{"compound": "one W atom on free-standing graphene with a four-atom hole (one C and its three neighbours) whose 6 rim atoms each carry one H", "system": "at the transition state for passing through", "method": "r2SCAN+rVV10", "energy required to deform the sheet [eV]": 1.90}
{"compound": "Rh(211) with adsorbed NHN", "method": "optB88-vdW//rev-vdW-DF2", "remark": "the same calculation in rev-vdW-DF2 missed its lab check", "energy of formation from NH3(g) and H2(g) [eV]": 0.91}
{"compound": "the reaction Si3H8* + Cl* → SiH3SiH2SiH2* + HCl* on Si-terminated TiSi(210) (axes b < c < a)", "method": "optB88-vdW//rev-vdW-DF2", "remark": "not checked against measurements; an adsorbate has partly split", "reaction energy with each species adsorbed separately [eV]": 1.06}
{"compound": "normal-density SiO2 continuous random network generated by bond switching", "system": "reaction Si-O + H2O → Si-OH + H-O of one molecule with one Si-O bond, at one Si–O–Si linkage of 143°, 1.64 Å breaking bond selected for a low-energy final state, target Si bonded to 4 O, leaving O to 2 Si", "method": "PBE0-D3(BJ) on r2SCAN+rVV10 geometries", "remark": "not checked against measurements; the glass is a bond-switching model", "initial-state energy (molecule next to the bond) referenced to the free gas and the bare glass [eV]": -0.25}
{"compound": "neutral Li atom interacting with a neutral Ca atom in vacuum", "system": "most stable electronic state found", "method": "scalar-relativistic r2SCAN", "HOMO energy at 0.7 Å [eV]": -2.68, "HOMO energy at 0.8 Å [eV]": -4.02, "HOMO energy at 0.9 Å [eV]": -3.89, "HOMO energy at 1 Å [eV]": -3.78, "HOMO energy at 1.1 Å [eV]": -2.65, "HOMO energy at 1.2 Å [eV]": -2.73}
{"compound": "HF + SiF3(SnH3) → SiF4 + SnH4 (in water)", "system": "1 molar in pure water, molecules treated as undissociated, explicit solvent omitted", "method": "r2SCAN-D4/SMD//B3LYP-D4", "remark": "checked against only a few measurements; the continuum hydrates HF too weakly", "reaction free energy at 25 °C [kJ/mol]": -113.9}
{"compound": "the reaction Ru(acac)2(CO)2* → Ru(CH3C(O)CHC(CH2)O)(acac)(CO)2* + H* on Ru(0001) precovered with 15.7 Si per nm²", "system": "1.59 nm² cell, acac: acetylacetonate", "method": "rev-vdW-DF2", "remark": "this method missed its lab check on clean surfaces' barriers; the search may have missed a lower arrangement of the layer; the barrier may be too low, as DFT didn't follow the whole path; it binds differently on the clean surface; the clean surface's cell may differ in width", "coverage-induced shift of the transition-state energy from its clean-surface value, both relative to the gas phase [eV]": 2.59}
{"compound": "gas-phase dissociative electron attachment e⁻ + HfCl4(SMe2) → HfCl4⁻ + Me2S", "method": "ωB97M-V//ωB97X-D3(BJ)", "remark": "not checked against measurements", "thermodynamic threshold (T = 0 K) [eV]": -0.39}
{"compound": "amorphous Si3N4, surface groups: 4.3 NH2/nm² + 4.3 NH/nm²", "system": "reaction [C4H10N]H* + Hf(NMe2)4 → [C4H10N]Hf(NMe2)3* + HNMe2 (Hf(NMe2)4 = tetrakis(dimethylamido)hafnium) at a full inhibitor layer of butylamine (bound by BuNH2 → C4H11N*; 1.7 per nm²), 1.16 nm² supercell, gas pressure 10 Pa", "method": "transition-state theory on rev-vdW-DF2//r2SCAN+rVV10", "remark": "not checked against measurements; an unconfirmed saddle; its edge-sharing tetrahedra may be unusually reactive; one patch of a glass that a learned potential made; other bonds change too; the slab has a lower form; with estimated vibrations", "log10 of the site-normalised net rate (s⁻¹) at 150 °C, parallel reactions not considered": -5.0, "log10 of the site-normalised net rate (s⁻¹) at 250 °C, parallel reactions not considered": -5.4, "log10 of the site-normalised net rate (s⁻¹) at 350 °C, parallel reactions not considered": -5.7}
{"compound": "a-In–Ga–Zn–O with cation ratio In:Ga:Zn = 10:1:1", "system": "In atom (neighbours O at 2.00, 2.10, 2.12 and 2.21 Å; H at 1.96 Å; nearest metal In at 3.05 Å; 1.96 Å from the defect) at an O vacancy holding one H (charge +1; as H on metal; the missing O was bonded to 4 In; nearest metals In at 2.2 Å, In at 2.2 Å, In at 2.3 Å, In at 2.3 Å and In at 3.4 Å)", "method": "LAK ΔSCF on r2SCAN geometries", "remark": "not checked against measurements; a learned potential made the glass; without the cell's charged background, about 0.2 eV higher per unit of positive charge", "XPS chemical shift ΔE_b of the In 3d level relative to its mean in the defect-free film [eV]": 0.23}
{"compound": "the gas-phase reaction TiF4(NH3) → TiF4 + NH3", "method": "ωB97M-V//PBE0-D3(BJ)", "remark": "not checked against measurements", "DH_298 (bond dissociation enthalpy) [kJ/mol]": 73.1, "Gibbs free energy of reaction at 298 K and 1 bar [kJ/mol]": 35, "Gibbs free energy of reaction at 500 K and 1 bar [kJ/mol]": 8, "Gibbs free energy of reaction at 700 K and 1 bar [kJ/mol]": -18}
{"compound": "Ge(GeH3)(OH)2-GeH3/H2O etch reaction (germanium cluster model, Ge-Ge bond breaking, HF-assisted, aqueous)", "system": "explicit solvation by 3 extra waters, 1 molar etchant, direct channel, not via an adduct", "method": "LC-ωPBE-D3(BJ)/SMD//B3LYP-D4", "remark": "this method missed its lab check; ωB97M-V's barriers for Ge and SiGe are far above those from measured etch rates", "effective activation Gibbs energy at 25 °C (maximum rise above the lowest preceding minimum, reactants included) [kJ/mol]": 160.6, "decadic logarithm of the Eyring–Polanyi rate per bond in s⁻¹ at 25 °C with etchant at 1 mol dm⁻³": -15.3}